transition-state theory on ωB97M-V//r²SCAN+rVV10 gives the reaction Si-H* + SiCl4 → Si-SiCl3* + HCl on H-capped silicon (100)-(2×1) surface, one H on each atom of the dimers (1.18 nm² periodic slab, gas held at 10 Pa) (remark: r2SCAN+rVV10 missed its lab check on sticking probabilities; an upper limit; other bonds change too; with estimated vibrations) a base-10 logarithm of the per-site net rate in s⁻¹ at 150 °C, assuming no competing reactions of -21.3, a base-10 logarithm of the per-site net rate in s⁻¹ at 250 °C, assuming no competing reactions of -17.2, a base-10 logarithm of the per-site net rate in s⁻¹ at 350 °C, assuming no competing reactions of -14.4 and a base-10 logarithm of the per-site net rate in s⁻¹ at 450 °C, assuming no competing reactions of -12.3.

PBEsol gives polar orthorhombic (Pca21) ZrO2 with Al on 3.12% of the cation sites, Gd on 3.12% of the cation sites and compensating vacancies on 1.56% of the O sites (stress-free, one quasi-random Zr30AlGdO63 cell, uniform polarization reversal with the polar and spacer layers swapping roles) (remark: the same calculation in r2SCAN+rVV10 missed its lab check; real films switch at far lower fields) an intrinsic switching field from the maximum slope of the energy path, forward of 6.8 MV/cm and a theoretical intrinsic coercivity from the steepest slope of the polarization-reversal path, backward of 4.2 MV/cm.

transition-state theory with Eckart tunneling on ωB97M-V//ωB97X-D3(BJ) gives the gas-phase formation of Ti(SiH3)Cl3 and SiH3Cl from TiCl4 and Si2H6 by silylation (remark: not checked against measurements) a common logarithm of the limiting high-pressure reaction probability per collision at 100 °C of -28.5, a common logarithm of the limiting high-pressure reaction probability per collision at 200 °C of -23.5, a common logarithm of the limiting high-pressure reaction probability per collision at 300 °C of -20.2 and a common logarithm of the limiting high-pressure reaction probability per collision at 400 °C of -17.8.

r²SCAN + SOC + Boltzmann transport with a constant mean free path gives orthorhombic lutetium iridium germanide (Lu3Ir2Ge3) in Cmcm (relaxed using the r2SCAN functional, a the shortest axis and c the longest) (remark: not checked against measurements) an orbital contribution to the transverse MR ratio (3-axis avg., B·λ = 100 T·nm) of 1.3 %, an orbital contribution to the transverse MR ratio (3-axis avg., B·λ = 1000 T·nm) of 45 %, an orbital Δρ∥/ρ0 averaged over three axes at Bℓ = 100 T·nm of 0.41 % and an orbital Δρ∥/ρ0 averaged over three axes at Bℓ = 1000 T·nm of 8.0 %.

r²SCAN+rVV10 predicts that a shorted capacitor of wurtzite Al0.67Sc0.33N (0001) between NbO2-ended SrNbO3(001) electrodes (8 cation planes thick, ordered alloy with zigzag chains of the rarer cation, cubic perovskite SrNbO3 strained to fit the film, abrupt single-domain model, polarity named as it started, at the interface that the polarization points toward) (remark: not checked against measurements; the film didn't stay uniform, so its phase and any polarization are only the starting ones) has a number of contacts per unit area between film Sc and electrode Nb atoms of 8.4 per nm², a shortest distance from a film scandium atom to an electrode niobium atom of 2.63 Å, an average contact length d_avg from scandium in the film to niobium in the electrode of 3.08 Å, a number of contacts per unit area between film Sc and electrode Sr atoms of 1.2 per nm², a shortest distance from a film scandium atom to an electrode strontium atom of 3.94 Å and an average contact length d_avg from scandium in the film to strontium in the electrode of 3.94 Å.

HSE06 predicts that Si_2O≡Si dangling bond near the Si(001)/HfSiO4 interface (top interface HfSiO4/Si(001), no. 1, 0.7 Å on the Si side) (remark: one site in one model; this method failed its lab check; includes rebonding) has an unrelaxed charge transition level (0 → -1, initial-state geometry) with respect to the valence band top of Si of 1.51 eV, a lattice relaxation energy following the vertical 0 → -1 transition of 0.45 eV, an unrelaxed charge transition level (-1 → 0, initial-state geometry) with respect to the valence band top of Si of 0.50 eV, a lattice relaxation energy following the vertical -1 → 0 transition of 0.56 eV and a mass-weighted atomic displacement on charge capture or emission, ΔQ (0/-1) of 3.9 amu^½ Å.

RPBE//rev-vdW-DF2 gives the Mo/Si-terminated tetragonal MoSi2(110) surface with an adsorbed OH layer (1.25 nm² of surface per periodic cell) (remark: not checked against measurements; at best metastable in rev-vdW-DF2) an E_form per adsorbate (mean, 8.0 nm⁻², reference states H2O(g), H2(g)) of -0.27 eV, an E_form per adsorbate (mean, 11.2 nm⁻², reference states H2O(g), H2(g)) of -0.22 eV, an E_form per adsorbate (mean, 12.8 nm⁻², reference states H2O(g), H2(g)) of -0.16 eV, an E_form per adsorbate (mean, 13.6 nm⁻², reference states H2O(g), H2(g)) of -0.08 eV and an E_form per adsorbate (mean, 16.8 nm⁻², reference states H2O(g), H2(g)) of 0.24 eV.

HISS gives O vacancy in the vicinity of the a-InGaZnO4/a-SiO2 interface (model no. 2) (distance from interface 2 into the amorphous SiO2: 5.7 Å) (remark: one site in one model; shallow levels aren't counted) a lowest-formation-energy charge state with the Fermi level at the valence band edge of amorphous InGaZnO4 of 2 e and a most stable charge state when EF lies at the CBM of a-InGaZnO4 of 0.00 e.

rev-vdW-DF2 predicts that the reaction Pt(MeCp)(CH3)3* → Pt(CH3)3* + (MeCp)* on Si-terminated PtSi(011) (axes b < a < c) (remark: further bonds break past the saddle) has a breaking Pt-C bond distance at the TS of 2.83 Å, a magnitude of the imaginary frequency at the transition state in the rigid-slab approximation of 52 cm^-1, a net Bader charge on the adsorbate in the activated complex of -1.05 e and a zero-point energy contribution to the forward activation barrier of -0.14 eV.

HSE06-D3(BJ)//r²SCAN+rVV10 gives the reaction [C11H19O2]* + Mo(CO)6 → [C11H19O2]Mo(CO)5* + CO at a full inhibitor layer of 2,2,6,6-tetramethyl-3,5-heptanedione (enol) (bound by Hthd + OH* → C11H19O2* + H2O; 1.8 per nm²) on amorphous Al2O3 with 7.2 OH per nm² (1.11 nm² cell) (remark: not checked against measurements; one patch of a glass that a learned potential made; the slab has a lower form) an ETS relative to the separated reactants of 1.56 eV, an activation barrier from the adsorbed state of 1.99 eV, a reaction energy to the adsorbed products, relative to the separated reactants of 0.94 eV and a ΔE, separated reactants → separated products of 1.15 eV.

r²SCAN+rVV10 predicts that the reaction Ca* + F* + HBr(g) → CaBr* + HF(g) at a top Ca atom (originally bonded to 7 F) on CaF2(111) (1.52 nm² cell) (remark: not checked against measurements) has a ΔE of ligand uptake of -0.27 eV.

ωB97M-V//ωB97X-D3(BJ) gives the gas-phase dissociative ionization e⁻ + MoO2Cl2(NMe3) → MoO2Cl2⁺ + NMe3 + 2 e⁻ (remark: not checked against measurements) a thermodynamic threshold (T = 0 K) of 12.56 eV.

HSE06 predicts that O vacancy near the amorphous HfO2/amorphous InGaZnO4 interface (z = 0.1 Å into a-InGaZnO4 (z = 0 at interface 2), bonding neighbors: 2 Hf, 1 In, 1 Zn, EF = 0 at the a-InGaZnO4 VBM, O2 molecules as chemical potential reference) (remark: one site in one model; a nearby site is lower; a lower state of another sort isn't counted; a lower structure may be missing; not checked against measurements) has a ΔEf, charge state +2 of -2.31 eV.

PBE0-D3(BJ)/SMD//B3LYP-D4 with no outer waters gives the aqueous conversion of [Sc(OH)3(H2O)3] (distorted octahedral, singlet) to [Sc(OH)3(H2O)2] (trigonal bipyramidal, singlet) (balanced by liquid water) (remark: not checked against measurements) a ΔG° at 25 °C of 7.1 kJ mol⁻¹.

PBEsol ΔSCF on r²SCAN+rVV10 geometries predicts that a surface Ru atom (bonded to H, 6 Al and 4 Ru, and to Si of the adsorbate; 0.1 Å above the adsorbate-free surface's top heavy atom; one of 4 alike) beside reacted Si2H6 (split into 2 × SiH (on Ru) and 4 × H (on Ru)) on clean (110) surface of RuAl (surface coverage 1.00 nm⁻²) (remark: its lab check passed, but had no case like this; other products may be lower) has a Ru 3d5/2 binding energy shift relative to the substrate peak of 0.33 eV.

transition-state theory on optB88-vdW//r²SCAN+rVV10 gives tetrakis(tert-butoxo)hafnium adsorbed on a full inhibitor layer of pyridine (bound by pyridine → pyridine*; 2.5 per nm²), less one molecule per cell, on clean ruthenium (0001) surface (cell footprint 1.57 nm²) (remark: not checked against measurements; with estimated vibrations) an Ea(molecular desorption, 250 °C) in the Arrhenius rate law of 1.32 eV, a log10 of the molecular desorption rate constant in s⁻¹ at 150 °C of 6.4, a log10 of the molecular desorption rate constant in s⁻¹ at 250 °C of 9.4 and a log10 of the molecular desorption rate constant in s⁻¹ at 350 °C of 11.5.

r2SCAN predicts that Ag-doped monoclinic ZrO2 (P21/c) with Ag on 6.25% of cation sites and charge-compensating vacancies on 4.69% of O sites (relaxed lattice parameters and positions (zero stress), one Zr30Ag2O61 SQS, no configurational averaging) (remark: not checked against measurements) has a calculated VBM–CBM gap (counting any defect levels) of 2.67 eV.

PBEsol predicts that the anatase phase of TiO2 ((001) film clamped to the lattice of SrVO3, space group I41/amd, the ideal anatase cell's axes a ≤ b, single domain at 0 K and fixed strain) (remark: the same calculation in r2SCAN+rVV10 missed its lab check) has an average static permittivity ⟨εs⟩ of 67.7, an out-of-plane ε(0) of 29.0, a static dielectric constant along a of 87.0, a static relative permittivity along the b axis of 87.0 and a static dielectric constant along c of 29.0.

ωB97X-D3(BJ) predicts that gaseous BO2⁻ (singlet, anion of: boron dioxide) has a net Hirshfeld charge on the B atom of 0.16 e and a Hirshfeld charge per O atom of -0.58 e.

HSE06 on r²SCAN geometries gives an H atom (of a hydroxyl; nearest O at 0.987 and 1.79 Å; its O has Ga at 1.97 Å (which has 5 O), In at 2.14 Å (5 O)) at an O vacancy holding two H (charge +2; as one H on metal and a hydroxyl; the missing O was bonded to 3 In and 1 Zn; nearest metals In at 2.1 Å, In at 2.1 Å, In at 2.6 Å, Zn at 2.7 Å and Ga at 3.2 Å) in amorphous InGaZnO4 quenched at 3 K/ps (remark: such values missed their lab check, which had only other elements; a learned potential made the glass) a ²H quadrupolar coupling constant (C_Q) of 0.228 MHz and a quadrupolar asymmetry of 0.06.

r²SCAN+rVV10 predicts that a rutile TiO2 supercell (8 formula units) containing 2 interstitial H plus 2 Ga substituting for Ti (minimum-energy configuration among those examined, no residual stress, sp. gr. P1, rutile parent-cell axes (a ≤ b)) (remark: this method missed its lab check; undoped rutile TiO2 comes out much too soft) has an ω_soft (E ∥ a) of 98 cm^-1, a soft-mode frequency along the b axis of 107 cm^-1, an ω_soft (E ∥ c) of 117 cm^-1, a fraction of the a-axis ionic permittivity due to the soft mode of 0.12, a soft-mode dielectric strength normalised to the sum over all polar phonons (E ∥ b) of 0.30 and a soft-mode fraction of the ionic dielectric constant along c of 0.23.

rev-vdW-DF2//r²SCAN+rVV10 predicts that trifluoroacetylacetone (enol) adsorbed on amorphous HfO2 with 6.7 OH per nm² (coverage 0.84 per nm², reacted: split into C5H4O2F3 (on Hf) and H (on O), 1 O-H bond opened) (remark: not checked against measurements; one small patch, and a learned potential made the glass; other products may be lower) has an energy change on reactive adsorption of the gas-phase molecule (negative if exothermic) of -1.68 eV.

rev-vdW-DF2 predicts that CH2CHCHC adsorbed on N/Ti-terminated TiN(100) (remark: this method missed its lab check) has an E_f (vs. CH4(g), H2(g)) of 5.38 eV.

ωB97M-V//ωB97X-D3(BJ) predicts that gaseous CuCp(NH3) (name: ammine(cyclopentadienyl)copper) (remark: not checked against measurements; more diffuse functions might bind the anion more) has an adiabatic EA of 0.02 eV and a vertical detachment energy (VDE) of the anion of 0.06 eV.

PBEsol + Landauer transport predicts that S at the Σ5 twist boundary on the (001) plane of bcc Mo (interstitial dopant, areal concentration 2.01×10¹⁸ m⁻²) (remark: the same calculation in r2SCAN missed its lab check on pure metals' clean boundaries; may not be converged) has an excess specific resistance relative to the clean boundary of 0.25 fΩ m², a RA product of 1.32 fΩ m², a mean reflection coefficient for electrons of 62.6 % and a Landauer conductance per unit cross-sectional area of 0.4756 ×10¹⁵ S/m².

r2SCAN predicts that an O atom (bonded to 2 In and 2 Zn; 3.02 Å from the defect) at an O vacancy holding one H (charge +1; as H on metal; the missing O was bonded to 1 In and 3 Zn; nearest metals Zn at 1.9 Å, In at 1.9 Å, Zn at 2.1 Å, Zn at 2.6 Å and Zn at 3.3 Å) in a-InZnO (In:Zn = 1:1) (remark: not checked against measurements; a learned potential made the glass; without the cell's charged background, about 0.2 eV higher per unit of positive charge; with the core hole its sign may differ) has an initial-state chemical shift of the O 1s binding energy from its mean in the defect-free film of 0.46 eV and an initial-state chemical shift of the O 1s XPS binding energy from the same atom's defect-free value of -0.03 eV.

rev-vdW-DF2 predicts that an adsorbate layer of CO on Si-terminated RhSi(011) with the MnP structure (axes c > a > b) (1.58 nm² of surface per periodic cell) has an electron work function at a surface coverage of 10.1 nm⁻² of 5.09 eV, a q_Bader per adsorbate (average, 10.1 nm⁻²) of -0.32 e, an electron work function at a surface coverage of 10.7 nm⁻² of 5.10 eV, a q_Bader per adsorbate (average, 10.7 nm⁻²) of -0.31 e, an electron work function at a surface coverage of 11.4 nm⁻² of 5.08 eV and a q_Bader per adsorbate (average, 11.4 nm⁻²) of -0.30 e.

r²SCAN + SOC predicts that orthorhombic scandium iridium germanide (ScIrGe) in Pnma (relaxed using the r2SCAN functional, b the shortest axis and c the longest) has a ⟨vF⟩ of 2.82 ×10⁵ m/s.

rev-vdW-DF2 predicts that pseudomorphic Ir/Rh(110) (remark: the same calculation in r2SCAN+rVV10 missed its lab check on wetting) has a formation energy per atom of monolayer 1 relative to the unstrained bulk metal (negative = wetting) of 0.29 eV, a differential formation energy per atom of monolayer 2 (reference: unstrained bulk metal) of -0.09 eV, a differential formation energy per atom of monolayer 3 (reference: unstrained bulk metal) of 0.08 eV, a γ(1 ML/substrate) − γ(bare substrate), with μ_metal = E_bulk of 0.45 J m⁻², a cohesive energy per atom of the first monolayer on the substrate, including film–substrate bonding, vs. free atoms (positive = bound) of 7.42 eV and an energy per film atom to move the first monolayer from on top of the substrate to just below its top layer of -0.36 eV.

PBEsol predicts that ZrO2 (polar orthorhombic Pca2₁) doped with Sr on 6.25% of the cation sublattice and charge-balanced by vacancies on 3.12% of O sites (film orientation (001), biaxial strain -2%, alloy model: one Zr30Sr2O62 SQS, domain state: single, tensor axes: 1 = long axis, 3 = P direction from the fluorite reference) (remark: not checked against measurements; functionals disagree widely) has a piezoelectric strain coefficient d33,f of a clamped thin film, normal to the film plane of -2.86 pm/V.

RPA@PBEsol//r²SCAN+rVV10 predicts that AlMe3 adsorbed on fluorinated bixbyite Y2O3(111), with 3.1 bridging F per nm² (molecular adsorbate, areal density 0.52 nm⁻²) (remark: not checked against measurements; counts from the monomer, though the vapour can be largely dimers) has a binding energy to the surface (negative if bound) of -2.27 eV.

r²SCAN+rVV10 predicts that pseudomorphic Rh/W(110) has a lower principal misfit strain (positive if stretched) (against its own fcc (111)) of -3.6 %, a higher principal misfit strain (positive if stretched) (against its own fcc (111)) of 18.0 % and a biaxial misfit strain relative to bcc (110) at equal atomic volume (tensile positive) of 5.2 %.